First-principles data

formula  symmetry  method  result
trigonal TiP2O6F2  #164  r²SCAN+rVV10  effective mass of electrons in the (001) plane 1.2 m_0; me*[001] 31 m_0
monoclinic Rb2Cd3Cl8  #12  r²SCAN+rVV10  electron effective mass along the b axis 0.42 m_0; me*[001] 0.48 m_0; effective mass of electrons normal to the (100) plane 0.53 m_0
monoclinic Sr(IO3)2·H2O  #15  DFT (r2SCAN)  me*[001] 0.48 m_0; effective mass of electrons normal to the (100) plane 1.4 m_0; electron effective mass along the b axis 3.2 m_0
rhombohedral PaOSeI  #160  r²SCAN+rVV10  effective mass of electrons in the (001) plane 9.2 m_0; me*[001] 5.7 m_0
rhombohedral rubidium hexafluoroantimonate (RbSbF6)  #148  DFT (r2SCAN)  effective mass of electrons in the (001) plane 0.86 m_0; me*[001] 0.89 m_0
orthorhombic LiAlSnO4  #74  DFT (r2SCAN)  electron effective mass along the b axis 0.34 m_0; me*[001] 0.38 m_0; electron effective mass along a 0.43 m_0
monoclinic Ca4AsCl5  #12  r²SCAN+rVV10  electron effective mass along the b axis 0.33 m_0; me*[001] 0.44 m_0; effective mass of electrons normal to the (100) plane 10 m_0
CsCuS6  P-1  r²SCAN+rVV10  electron effective mass me* at 10° to [01−1] 0.62 m_0; electron effective mass me* at 10° to [1−1−1] 1.4 m_0; electron effective mass at 22° from the a axis 2.2 m_0
LiLaSbH  P4/nmm  DFT (r2SCAN)  effective mass of electrons in the (001) plane 0.25 m_0; me*[001] 26 m_0
trigonal BaSrZn2O2Se2  #156  DFT (r2SCAN)  effective mass of electrons in the (001) plane 0.18 m_0; me*[001] 0.53 m_0
rhombohedral Ca3LaRhO6  #167  DFT (r2SCAN)  effective mass of electrons in the (001) plane 4.3 m_0; me*[001] 3.8 m_0
monoclinic LiGeF5  #15  DFT (r2SCAN)  electron effective mass me* at 2° from c 0.70 m_0; conduction-band effective mass normal to that direction 0.93 m_0
monoclinic Na2MgNpS4  #10  DFT (r2SCAN)  electron effective mass along the b axis 2.2 m_0; electron effective mass at 2° from the a axis 11 m_0
monoclinic C5H5BrCuIN2  #14  r²SCAN+rVV10  electron effective mass along the b axis 1.5 m_0; electron effective mass at 25° from the a axis 5.8 m_0; electron effective mass me* at 9° to [101] 14 m_0
triclinic C24H32N6NiO12  #2  r²SCAN+rVV10  electron effective mass at 8° from the a axis 6.5 m_0; conduction-band effective mass 10° off the ac-plane normal 15 m_0
trigonal CdCoPuO6  #163  r²SCAN+U  effective mass of electrons in the (001) plane 9.8 m_0
CdTcCl6  P-31m  r²SCAN+rVV10  effective mass of electrons in the (001) plane 27 m_0; me*[001] 17 m_0
C17H12MnNO4  P-1  r²SCAN+rVV10  electron effective mass me* at 16° to [011] 11 m_0; electron effective mass at 8° from the a axis 41 m_0
orthorhombic K2NaTlP2  #72  r²SCAN+rVV10  electron effective mass along a 0.57 m_0; electron effective mass along the b axis 1.3 m_0; me*[001] 1.7 m_0
monoclinic Sr2Cu2Cl7  #12  r²SCAN+rVV10  electron effective mass at 13° from the a axis 1.2 m_0; electron effective mass at 13° from the normal to the ab plane 7.5 m_0; electron effective mass along the b axis 13 m_0
Mg3Sb2  Fdd2  r²SCAN+rVV10  me*[001] 0.36 m_0; electron effective mass along the b axis 0.38 m_0; electron effective mass along a 0.61 m_0
Na3LiP2O7  C2221  DFT (r2SCAN)  me*[001] 0.50 m_0; electron effective mass along a 0.51 m_0; electron effective mass along the b axis 0.56 m_0
monoclinic CaBiO3  #12  DFT (r2SCAN)  electron effective mass at 3° from the normal to the ab plane 0.27 m_0; electron effective mass along the b axis 0.56 m_0; electron effective mass at 3° from the a axis 0.84 m_0
monoclinic KHgIBr2  #11  r²SCAN+rVV10  electron effective mass at 16° from the a axis 0.33 m_0; electron effective mass along the b axis 0.58 m_0; electron effective mass at 16° from the normal to the ab plane 0.75 m_0
MgHgS2  Cm  DFT (r2SCAN)  electron effective mass along the b axis 0.19 m_0; me*[001] 0.22 m_0; effective mass of electrons normal to the (100) plane 0.24 m_0
tetragonal GaRhTaO6  #102  DFT (r2SCAN)  effective mass of electrons in the (001) plane 3.8 m_0
Cd2P2Se6  C2/m  r²SCAN+rVV10  electron effective mass at 4° from the normal to the ab plane 0.66 m_0; conduction-band effective mass normal to that direction 0.17 m_0
rhombohedral Cs6PbF8  #148  DFT (r2SCAN)  effective mass of electrons in the (001) plane 1.1 m_0; me*[001] 3.2 m_0
trigonal Mg2Ga2SeS4  #164  r²SCAN+rVV10  effective mass of electrons in the (001) plane 0.19 m_0; me*[001] 0.41 m_0
CsAgSnF6  P312  DFT (r2SCAN)  effective mass of electrons in the (001) plane 0.62 m_0; me*[001] 0.81 m_0
trigonal TlInUCl6  #163  r²SCAN+U  effective mass of electrons in the (001) plane 46 m_0; me*[001] 27 m_0
triclinic Tl2SrFeBr6  #2  r²SCAN+U+rVV10  electron effective mass me* at 8° to [111] 16 m_0; electron effective mass me* at 6° to [11−1] 30 m_0